Computed values

compound, system, method, remark, adsorption energy before reaction (negative if bound) [eV], reaction energy (from the separated reactants to the separated products) [eV], "reaction energy (from the separated reactants to the adsorbed products, before desorption) [eV]", desorption energy of the gaseous product [eV]
α-quartz SiO₂(0001) (9.7 geminal silanols nm⁻²), "reaction O-H* + SiH3(NiPr2) → O-SiH3* + HNiPr2 (first ligand exchange), periodic surface cell, 1.44 nm²", ωB97M-V//r2SCAN+rVV10 with a CCSD(T) cluster correction, not checked against measurements, -0.66, -0.64, -1.02, 0.38